First-principles data

Task: estimate the PBEsol result for a sheet of AlB2N3.
Answer: in-plane ⟨Y2D⟩ 184.9 N/m